Ti replacing Si (Ti_Si) in 4H-SiC [P63mc, hexagonal] (4H polytype, quasi-cubic (k) Si site, neutral, 1e20 defects/cm³) was studied in PBEsol (partly with r2SCAN force constants) + T-matrix and Boltzmann transport (remark: the same calculation in r2SCAN missed its lab check; from a small supercell, whose images affect the defect strongly), where its avg. phonon-defect scattering rate (ΔM only, f = 2 THz) equals 0.044 ns⁻¹, its avg. phonon-defect scattering rate (ΔM only, f = 3 THz) equals 0.25 ns⁻¹, its avg. phonon-defect scattering rate (ΔM only, f = 4 THz) equals 0.96 ns⁻¹, its avg. phonon-defect scattering rate (ΔM only, f = 6 THz) equals 10 ns⁻¹, its avg. phonon-defect scattering rate (ΔM only, f = 8 THz) equals 57 ns⁻¹ and its avg. phonon-defect scattering rate (ΔM only, f = 12 THz) equals 30 ns⁻¹.